Calculated properties

We ran rev-vdW-DF2 on a SrCu3(11-20) slab (space group R-3m, rhombohedral) (film 8.3 angstroms in thickness) (remark: doubtful: it includes the strain energy of another functional's geometry) and found that its surface energy per unit area is 1.1 J/m2.
We ran DFT (PBEsol) on a Ba2NF(10-10) slab (space group R-3m, rhombohedral) (film 10.2 angstroms in thickness) and found that its surface energy per unit area is 0.7 J/m2.
We ran HSE06 hybrid DFT on a dhcp FeH(11-20) slab (space group P63/mmc, hexagonal) (film 5.2 angstroms in thickness) (remark: doubtful: it includes the strain energy of another functional's geometry) and found that its surface energy per unit area is 1.2 J/m2.
When a Hf2CrIn(110) slab (space group P4/mmm, tetragonal) (film 4.6 angstroms in thickness) is calculated with PET-OMat-S (machine-learned potential), the surface energy per unit area is 1.6 J/m2.
When a Hf5Ru4In(101) slab (space group P4/mmm, tetragonal) (film 9.4 angstroms in thickness) is calculated with PET-OMat-S (machine-learned potential), the surface energy per unit area is 2.1 J/m2.
We ran mBEEF on the (100) surface of Sr4CaS5 (space group I4/mmm) (8.4 Å film) (remark: doubtful: it includes the strain energy of another functional's geometry) and found that its surface energy per unit area is 0.9 J/m2.
When the (110) surface of MgScAu2 (space group Fm-3m) (14.0 Å film) is calculated with r2SCAN+SOC (remark: doubtful: it includes the strain energy of another functional's geometry), the surface energy per unit area is 1.1 J/m2.
We ran HSE06 hybrid DFT on the (11-20) surface of ZrTiPt2Si2 (space group R3m) (4.2 Å film) (remark: doubtful: it includes the strain energy of another functional's geometry) and found that its surface energy per unit area is 2.1 J/m2.
We ran DFT (PBEsol) on a Sc2Se3(100) slab (space group P21/m, monoclinic) (film 13.0 angstroms in thickness) and found that its surface energy per unit area is 0.7 J/m2.
We ran HSE06 hybrid DFT on a Ba3Pd7In2(100) slab (space group C2/m, monoclinic) (film 9.4 angstroms in thickness) (remark: doubtful: it includes the strain energy of another functional's geometry) and found that its surface energy per unit area is 0.8 J/m2.
We ran HSE06 hybrid DFT on the (100) surface of CaAl4 (space group I4/mmm) (4.3 Å film) (remark: doubtful: it includes the strain energy of another functional's geometry) and found that its surface energy per unit area is 0.9 J/m2.
When a KScSe2(11-20) slab (space group P-3m1, trigonal) (film 13.7 angstroms in thickness) is calculated with N12-SX (remark: doubtful: it includes the strain energy of another functional's geometry), the surface energy per unit area is 0.5 J/m2.
We ran DFT-LDA on a Sc2RuBi(110) slab (space group P4/mmm, tetragonal) (film 9.2 angstroms in thickness) (remark: doubtful: it includes the strain energy of another functional's geometry) and found that its surface energy per unit area is 1.4 J/m2.
We ran PET-OMat-S (machine-learned potential) on a Sc2MnRh3(11-20) slab (space group P-3m1, trigonal) (film 8.8 angstroms in thickness) and found that its surface energy per unit area is 1.6 J/m2.
We ran DFT (PBEsol) on the (100) surface of Cs2MgI4 (space group I4/mmm) (14.5 Å film) and found that its surface energy per unit area is 0.1 J/m2.
When a hexagonal Laves phase TaV2(10-10) slab (film 8.7 angstroms in thickness) is calculated with DFT (PBEsol), the surface energy per unit area is 3.0 J/m2.
We ran N12 on a Co2N(11-20) slab (space group P-31m, trigonal) (film 9.3 angstroms in thickness) (remark: doubtful: it includes the strain energy of another functional's geometry) and found that its surface energy per unit area is 2.0 J/m2.
We ran HSE06 hybrid DFT on a ScFe4Si2(001) slab (space group P42/mnm, tetragonal) (film 5.6 angstroms in thickness) (remark: doubtful: it includes the strain energy of another functional's geometry) and found that its surface energy per unit area is 1.7 J/m2.
When a UNi2P2(100) slab (space group I4/mmm, tetragonal) (film 3.7 angstroms in thickness) is calculated with r2SCAN meta-GGA, the surface energy per unit area is 1.5 J/m2.
When a TaNb2W2Mo(010) slab (space group Amm2, orthorhombic) (film 4.5 angstroms in thickness) is calculated with HSE06 hybrid DFT (remark: doubtful: it includes the strain energy of another functional's geometry), the surface energy per unit area is 3.0 J/m2.
We ran HSE06 hybrid DFT on a Ta5Mo(010) slab (space group Cmmm, orthorhombic) (film 20.8 angstroms in thickness) (remark: doubtful: it includes the strain energy of another functional's geometry) and found that its surface energy per unit area is 2.8 J/m2.
When a Rh(001) slab (film 9.4 angstroms in thickness) is calculated with DFT-LDA (remark: doubtful: it includes the strain energy of another functional's geometry), the surface energy per unit area is 3.0 J/m2.
When a Ca2Ag6Zn(10-10) slab (space group P-3m1, trigonal) (film 10.1 angstroms in thickness) is calculated with r2SCAN+D3(BJ)-ATM, the surface energy per unit area is 1.0 J/m2.
We ran r2SCAN meta-GGA on a LaYBi(100) slab (space group P4/nmm, tetragonal) (film 4.6 angstroms in thickness) and found that its surface energy per unit area is 0.9 J/m2.
We ran r2SCAN meta-GGA on a LiTlZnSe2(010) slab (space group C2/m, monoclinic) (film 4.1 angstroms in thickness) and found that its surface energy per unit area is 0.3 J/m2.
We ran r2SCAN meta-GGA on a CoPt3(110) slab (space group P4/mmm, tetragonal) (film 7.7 angstroms in thickness) and found that its surface energy per unit area is 2.1 J/m2.
We ran r2SCAN meta-GGA on a Ti5Ru4Al(110) slab (space group P4/mmm, tetragonal) (film 8.7 angstroms in thickness) and found that its surface energy per unit area is 2.4 J/m2.
We ran DFT (PBEsol) on the (110) surface of In3Se2S2 (space group C2/m) (14.8 Å film) and found that its surface energy per unit area is 0.4 J/m2.
We ran r2SCAN+SOC on a Nb4W3Mo4(110) slab (space group C2/m, monoclinic) (film 8.9 angstroms in thickness) (remark: doubtful: it includes the strain energy of another functional's geometry) and found that its surface energy per unit area is 3.1 J/m2.
When a PtPd4Cu4(110) slab (space group I4/mmm, tetragonal) (film 11.4 angstroms in thickness) is calculated with r2SCAN+SOC (remark: doubtful: it includes the strain energy of another functional's geometry), the surface energy per unit area is 1.7 J/m2.
When a Mn5FeCo4(110) slab (space group P4/mmm, tetragonal) (film 5.9 angstroms in thickness) is calculated with DFT (PBEsol) (remark: doubtful), the surface energy per unit area is 2.8 J/m2.
We ran r2SCAN+rVV10 on the (111) surface of Y2Ni6B (space group Fm-3m) (4.5 Å film) and found that its surface energy per unit area is 1.6 J/m2.